monoclinic HfO2(-111) with hydroxyl coverages of 2.3 OH/nm² (terminal) and 2.3 OH/nm² (bridging), reaction O-GaEt2* + H2O → O-GaEt(OH)* + C2H6 (co-reactant's ligand exchange; following O-H* + GaEt3 → O-GaEt2* + C2H6; the grafted Ga is bonded to one O and one OH of the surface), 1.31 nm² slab cell
functional: r²SCAN+rVV10
remark: the saddle covers only a later part of the step
d(Ga–O) at the TS (bond formed): 1.92 Å
d(H–O) at the TS (bond formed): 0.96 Å
d(H–C) at the TS (bond formed): 1.34 Å
TS bond length of the shorter of the two O–H bonds that are cleaved: 1.29 Å
transition-state interatomic distance of the O–H bond broken in the reaction, larger of two values: 4.85 Å
TS bond length of the Ga–C bond that is cleaved: 2.24 Å